First-principles data

We ran r²SCAN on La2Co3IrSi4 [P-4m2] and found that its electrons per atom (filled shells, Ir 5d) is 8.0, its band centre from the Fermi level (filled shells, Ir 5d) is -3.83 eV, its electrons per atom (filled shells, Si 3p) is 2.9 and its band centre from the Fermi level (filled shells, Si 3p) is -3.57 eV.
We ran r²SCAN on AcGaO$_{3}$ [Pm$\bar{3}$m] and found that its electrons per atom (filled shells, Ga 4s) is 0.4, its band centre from the valence band top (filled shells, Ga 4s) is -5.72 eV, its electrons per atom (filled shells, Ga 4p) is 0.7, its band centre from the valence band top (filled shells, Ga 4p) is -3.48 eV, its electrons per atom (filled shells, Ac 6d) is 1.0 and its band centre from the valence band top (filled shells, Ac 6d) is -2.19 eV.
When inverse perovskite Sc$_{3}$AlC is calculated with r²SCAN, the electrons per atom (filled shells, Sc 3d) is 1.7, the band centre from the Fermi level (filled shells, Sc 3d) is -1.75 eV, the electrons per atom (filled shells, Al 3p) is 2.9, the band centre from the Fermi level (filled shells, Al 3p) is -1.30 eV, the electrons per atom (filled shells, C 2p) is 3.5 and the band centre from the Fermi level (filled shells, C 2p) is -2.34 eV.
We ran r²SCAN on Sc$_{4}$Ir$_{3}$Zn [I4/mmm] and found that its electrons per atom (filled shells, Sc 3d) is 1.9, its band centre from the Fermi level (filled shells, Sc 3d) is -2.63 eV, its electrons per atom (filled shells, Ir 5d) is 8.1, its band centre from the Fermi level (filled shells, Ir 5d) is -3.00 eV, its electrons per atom (filled shells, Zn 3d) is 9.9 and its band centre from the Fermi level (filled shells, Zn 3d) is -7.53 eV.